First-principles data

* clean (100) surface of TiN, surface N atom (bonded to 5 Ti, and to Si of the adsorbate; 0.1 Å above the adsorbate-free surface's top heavy atom) beside intact adsorbed SiH2Cl2, coverage 0.86 per nm²: r²SCAN+rVV10 (remark: at best metastable, as a reacted form is lower) min. N-Ti bond distance 2.17 Å, longest N–Ti bond length 2.25 Å, surface–adsorbate N–Si bond length 1.73 Å